Calculated properties

Crystal; Space group; Case; Theory; Remark; Result
o-phase Hf0.5Zr0.5O2(100) on an amorphous SiO2 layer; -; "O atom (bonded to 1 Si at 1.58 Å and 1 Hf at 2.00 Å with an angle of 125°; 3.7 Å from the defect's centre; 0.7 Å into the amorphous SiO2 from the interface) at an O vacancy with added 2 F (charge 0; 0.7 Å into the orthorhombic Hf0.5Zr0.5O2 from the interface) in a stack"; HSE06 ΔSCF; "atoms' shifts narrowly missed their lab check; one small model of the interface; the alloy is an ordered stand-in"; core-level O 1s binding-energy shift (relative to the same atom without the defect) -0.91 eV
p(2×2) asymmetric-dimer phase of clean Si0.5Ge0.5(100); -; O atom (bonded to H and C, and to Si of the surface) of intact adsorbed EtOH, surface coverage 0.82 nm⁻²; r²SCAN ΔSCF on r²SCAN+rVV10 geometries; "not checked against measurements; one random arrangement of the alloy"; "core-level O 1s binding-energy shift (relative to O bonded to H and C in gaseous EtOH) 0.83 eV; initial-state part of the O 1s shift (relative to O bonded to H and C in gaseous EtOH) 3.75 eV; final-state (screening) part of the O 1s shift (relative to O bonded to H and C in gaseous EtOH) -2.92 eV"
amorphous In-Ga-Zn oxide (In:Ga:Zn = 3:2:1); -; O atom (neighbours Ga at 1.90 Å (which has 5 O), Zn at 1.97 Å (4 O), In at 2.19 Å (6 O), In at 2.23 Å (6 O)), defect-free, quenched sample 8; HSE06 ΔSCF on r²SCAN geometries; "not checked against measurements; a learned potential made the glass"; core-level O 1s binding-energy shift (relative to its element's mean in the defect-free film) 0.36 eV
monoclinic ZrO2; P21/c, #14; Al_Zr-Si_Zr associate, charge -1, atom: O with 1 Si at 1.66 Å, 1 Al at 1.98 Å and 1 Zr at 2.19 Å, 1.7 Å from the defect; r²SCAN ΔSCF; such values missed their lab check; "core-level O 1s binding-energy shift (relative to the same site in the perfect crystal) 0.74 eV; core-level O 1s binding-energy shift (relative to the mean over O's sites in the perfect crystal) 0.52 eV; initial-state part of the O 1s shift (relative to the same site in the perfect crystal) 0.09 eV; final-state (screening) part of the O 1s shift (relative to the same site in the perfect crystal) 0.65 eV"
AlN(0001), with three F for every four top Al atoms; -; O atom (bonded to C, and to Al of the surface) of intact adsorbed acetylacetone (enol), coverage 1.00 per nm²; HSE06 ΔSCF on r²SCAN+rVV10 geometries; "not checked against measurements; the slab has an unscreened polarization field; a bond of the surface opens"; core-level O 1s binding-energy shift (relative to O bonded to C in gaseous Hacac) 1.42 eV
clean bixbyite In2O3(111) surface; -; "O atom (bonded to H and C, and to In of the surface; donating an H bond to O) of intact adsorbed acetylacetone (enol), surface coverage 0.56 nm⁻²"; r²SCAN ΔSCF on r²SCAN+rVV10 geometries; "not checked against measurements; at best metastable, as a reacted form is lower"; "core-level O 1s binding-energy shift (relative to O bonded to H and C in gaseous Hacac) -1.33 eV; initial-state part of the O 1s shift (relative to O bonded to H and C in gaseous Hacac) 0.20 eV; final-state (screening) part of the O 1s shift (relative to O bonded to H and C in gaseous Hacac) -1.53 eV"
clean (10-10) surface of β-Si3N4; -; O atom (bonded to H and C, and to Si of the surface) of intact adsorbed EtOH, surface coverage 0.76 nm⁻²; r²SCAN ΔSCF on r²SCAN+rVV10 geometries; "not checked against measurements; a bond of the surface opens"; "core-level O 1s binding-energy shift (relative to O bonded to H and C in gaseous EtOH) 2.99 eV; initial-state part of the O 1s shift (relative to O bonded to H and C in gaseous EtOH) 4.72 eV; final-state (screening) part of the O 1s shift (relative to O bonded to H and C in gaseous EtOH) -1.73 eV"
amorphous 1:3:6 indium-gallium-zinc oxide; -; O atom (neighbours Zn at 1.96 Å (which has 4 O), Zn at 2.00 Å (4 O), Zn at 2.05 Å (4 O), Zn at 2.19 Å (4 O), In at 2.60 Å (6 O)), quenched structure 5, no defects; LAK ΔSCF on r²SCAN geometries; "not checked against measurements; a learned potential made the glass"; core-level O 1s binding-energy shift (relative to its element's mean in the defect-free film) 0.12 eV
amorphous 2:1:2 indium-gallium-zinc oxide; -; "O atom (of a hydroxyl; neighbours Zn at 1.95 Å (which has 4 O), Zn at 1.99 Å (4 O), Zn at 2.10 Å (4 O); H at 1.023 and 2.28 Å; 1.02 Å from the defect) at two interstitial H from a split H2 (charge 0; as one H on metal and a hydroxyl; the metals nearest to either H are In at 1.9 Å, Zn at 2.4 Å, Zn at 2.4 Å, Zn at 2.5 Å and Zn at 2.5 Å)"; r²SCAN ΔSCF; a learned potential made the glass; core-level O 1s binding-energy shift (relative to its element's mean in the defect-free film) 1.37 eV
amorphous In-Zn-O with In:Zn = 5:1; -; "O atom (of a hydroxyl; neighbours Zn at 2.06 Å (which has 4 O), In at 2.21 Å (5 O), In at 2.46 Å (6 O); H at 0.972 Å; 0.97 Å from the defect) at an O vacancy holding two H (charge +2; as one H on metal and a hydroxyl; the missing O was bonded to 3 In; nearest metals In at 2.0 Å, In at 2.1 Å, In at 2.3 Å, Zn at 3.4 Å and In at 3.6 Å)"; r²SCAN ΔSCF; "a learned potential made the glass; without the cell's charged background, about 0.2 eV higher per unit of positive charge"; core-level O 1s binding-energy shift (relative to its element's mean in the defect-free film) 1.84 eV
SiO2 on a 4H-SiC(1-100) substrate; -; "O atom (bonded to 2 Si at 1.63 to 1.65 Å with an angle of 123°; 3.4 Å from the defect's centre; 0.3 Å into the amorphous SiO2 from the interface) at interstitial H (charge 0; spin moment 1 μB; 0.1 Å into the 4H-SiC from the interface) in a stack"; HSE06 ΔSCF; "atoms' shifts narrowly missed their lab check; one small model of the interface; the mean of any spin-split line"; core-level O 1s binding-energy shift (relative to the mean line inside the amorphous SiO2 without the defect) -0.66 eV
amorphous In-Zn-O with In:Zn = 1:5; -; O atom (of those within 4 Å) whose 1s level changes most at an O vacancy holding one H (charge +1); r²SCAN ΔSCF; "not checked against measurements; a learned potential made the glass; without the cell's charged background, about 0.2 eV higher per unit of positive charge; some sites include a lasting rearrangement of the glass"; "core-level O 1s binding-energy shift (relative to its element's mean in the defect-free film, mean over 19 sites) 0.08 eV; core-level O 1s binding-energy shift (relative to its element's mean in the defect-free film, lowest of 19 sites) -0.84 eV; core-level O 1s binding-energy shift (relative to its element's mean in the defect-free film, highest of 19 sites) 0.62 eV; core-level O 1s binding-energy shift (relative to its element's mean in the defect-free film, mean over the 4 sites where it's bonded to 2 In and 2 Zn) 0.07 eV; core-level O 1s binding-energy shift (relative to its element's mean in the defect-free film, mean over the 5 sites where it's bonded to 1 In and 3 Zn) 0.08 eV; core-level O 1s binding-energy shift (relative to its element's mean in the defect-free film, mean over the 5 sites where it's bonded to 4 Zn) 0.30 eV"
amorphous Al2O3 on an amorphous InGa3Zn2O8 substrate; -; "O atom (bonded to 2 Ga at 1.82 to 2.10 Å, 1 Zn at 2.01 Å and 1 In at 2.24 Å; 4.6 Å from the defect's centre; 4.6 Å into the amorphous InGa3Zn2O8 from the interface) at an O vacancy (charge +2; 6.5 Å into the amorphous InGa3Zn2O8 from the interface) in a stack"; r²SCAN ΔSCF on HSE06 geometries; "atoms' shifts narrowly missed their lab check; one small model of the interface; includes a wider rearrangement of the stack; atoms move off their sites"; core-level O 1s binding-energy shift (relative to the mean line inside the amorphous InGa3Zn2O8 without the defect) 0.40 eV
amorphous Ga-Zn-O with Ga:Zn = 1:1; -; "O atom (of a hydroxyl; neighbours Ga at 1.86 Å (which has 5 O), Zn at 1.94 Å (4 O); H at 0.983 Å; 0.98 Å from the defect) at interstitial H (charge -1; as a hydroxyl; nearest metals Zn at 2.4 Å, Ga at 2.5 Å, Ga at 2.6 Å, Zn at 2.7 Å and Ga at 3.0 Å)"; r²SCAN ΔSCF; "a learned potential made the glass; metals trap two of the electrons; includes a lasting rearrangement of the glass; without the cell's charged background, about 0.2 eV higher per unit of positive charge"; core-level O 1s binding-energy shift (relative to its element's mean in the defect-free film) 0.83 eV
monoclinic Ga2O3; -; Zr_Ga-V_Ga associate, charge -2, on the Ga site with 4 O at 1.84 to 1.87 Å, atom: O with 2 Ga at 1.96 Å and 1 Zr at 2.05 Å, 2.0 Å from the defect; PBEsol ΔSCF on r²SCAN geometries; such values missed their lab check; "core-level O 1s binding-energy shift (relative to the same site in the perfect crystal) -1.18 eV; core-level O 1s binding-energy shift (relative to the mean over O's sites in the perfect crystal) -1.40 eV"
amorphous In-Ga-O with In:Ga = 1:5; -; "O atom (of a hydroxyl; neighbours Ga at 1.88 Å (which has 3 O), Ga at 1.90 Å (4 O); H at 1.013 Å; 1.01 Å from the defect) at an O vacancy holding two H (charge +2; as one H on metal and a hydroxyl; the missing O was bonded to 1 In and 2 Ga; nearest metals Ga at 1.8 Å, Ga at 1.9 Å, In at 2.5 Å, Ga at 3.2 Å and Ga at 3.6 Å)"; r²SCAN ΔSCF; "a learned potential made the glass; without the cell's charged background, about 0.2 eV higher per unit of positive charge"; core-level O 1s binding-energy shift (relative to its element's mean in the defect-free film) 1.52 eV
amorphous Si2N2O with 1.7 NH2, 3.4 OH and 3.4 NH per nm²; -; "O atom (bonded to N of the surface; accepting an H bond from O) of reacted O3 (split into O2 (on Si) and H2NO (with NH2 from the slab, with no bond to the surface)), coverage 0.85 per nm²"; HSE06 ΔSCF on r²SCAN+rVV10 geometries; "not checked against measurements; one small patch, and a learned potential made the glass; the surface is metastable, as it has a lower form; other products may be lower; less sure, as electrons probably drifted into a level that the hole pulls down"; core-level O 1s binding-energy shift (relative to O bonded to O in gaseous O3) -3.11 eV
bare Cu2O(111); -; O atom (bonded to C, and to 2 Cu of the surface) of intact adsorbed Mo(CO)6, coverage 0.81 per nm²; HSE06 ΔSCF on r²SCAN+rVV10 geometries; "not checked against measurements; another termination may be more stable; the surface is metastable, as it has a lower form; partly dissociated, with a bond stretched by over 18%; includes a rearrangement of the slab; a bond of the surface opens; less sure, as electrons probably drifted into a level that the hole pulls down"; core-level O 1s binding-energy shift (relative to O bonded to C in gaseous hexacarbonylmolybdenum) -3.23 eV
SiO2/Si(001); -; "O atom (bonded to 2 Si at 1.60 to 1.67 Å with an angle of 156°; 3.5 Å from the defect's centre; 0.4 Å into the amorphous SiO2 from the interface) at a Si dangling bond (backed by three Si) (charge -1; 0.5 Å into the Si from the interface) in a stack"; r²SCAN ΔSCF on HSE06 geometries; "atoms' shifts narrowly missed their lab check; one small model of the interface"; core-level O 1s binding-energy shift (relative to the same atom without the defect) -0.58 eV
amorphous HfO2 layer between (001)-oriented Ti3AlC electrodes; -; "O atom (bonded to 1 Ti at 2.04 Å and 2 Hf at 2.04 to 2.08 Å; 2.4 Å from the defect's centre; 2.2 Å into the amorphous HfO2 from the electrode's outer plane) at interstitial H (0.9 Å outside the electrode's outer plane) in a stack"; PBEsol ΔSCF on r²SCAN geometries; "atoms' shifts narrowly missed their lab check; one small model of the interface; the stack's own moments are left out"; "core-level O 1s binding-energy shift (relative to the same atom without the defect) -0.15 eV; initial-state part of the O 1s shift (relative to the same atom without the defect) -0.19 eV; final-state (screening) part of the O 1s shift (relative to the same atom without the defect) 0.04 eV"
amorphous In-Ga-Zn oxide (In:Ga:Zn = 2:3:1); -; "O atom (of a hydroxyl; neighbours In at 2.14 Å (which has 5 O), In at 2.37 Å (6 O), In at 2.43 Å (5 O); H at 0.986 Å; 0.99 Å from the defect) at interstitial H (charge +1; as a hydroxyl; nearest metals In at 2.5 Å, In at 2.6 Å, In at 2.8 Å, In at 2.9 Å and Ga at 3.1 Å)"; r²SCAN ΔSCF; "a learned potential made the glass; without the cell's charged background, about 0.2 eV higher per unit of positive charge"; core-level O 1s binding-energy shift (relative to its element's mean in the defect-free film) 1.47 eV
W(110)/a-HfO2/W(110) (+6.2 O/nm²); -; "O atom (bonded to 2 Hf at 2.10 to 2.25 Å and 2 W at 2.14 to 2.28 Å; 2.9 Å from the defect's centre; 1.7 Å into the amorphous HfO2 from the electrode's outer plane) at interstitial H (1.2 Å outside the electrode's outer plane) in a stack"; PBEsol ΔSCF on r²SCAN geometries; "atoms' shifts narrowly missed their lab check; one small model of the interface; the stack has a lower, rebuilt form"; "core-level O 1s binding-energy shift (relative to the same atom without the defect) -0.24 eV; initial-state part of the O 1s shift (relative to the same atom without the defect) -0.43 eV; final-state (screening) part of the O 1s shift (relative to the same atom without the defect) 0.19 eV"
amorphous In-Ga-O with In:Ga = 1:2; -; "O atom (neighbours Ga at 1.87 Å (which has 5 O), Ga at 1.88 Å (5 O), In at 2.07 Å (6 O); 3.24 Å from the defect) at an O vacancy holding one H (charge +1; as H on metal; the missing O was bonded to 2 In and 1 Ga; nearest metals Ga at 1.9 Å, In at 2.7 Å, Ga at 3.0 Å, Ga at 3.2 Å and In at 3.2 Å)"; HSE06 ΔSCF on r²SCAN geometries; "not checked against measurements; a learned potential made the glass; without the cell's charged background, about 0.2 eV higher per unit of positive charge"; core-level O 1s binding-energy shift (relative to its element's mean in the defect-free film) -1.02 eV
tetragonal ZrSiO4; I41/amd, #141; P_Si-P_Si associate, charge 0, atom: O with 1 P at 1.55 Å and 2 Zr at 2.21 to 2.37 Å, 1.5 Å from the defect; PBEsol ΔSCF on r²SCAN geometries; such values missed their lab check; core-level O 1s binding-energy shift (relative to the perfect crystal) 1.08 eV